## electron-induced loss of a singly charged chlorine cation from gas-phase C2Cl4 leaving neutral CCl2CCl and 2 free electrons, parent molecule: tetrachloroethylene
r2SCAN-D4//ωB97X-D3(BJ) results
thermochemical threshold energy at 0 K: 16.68 eV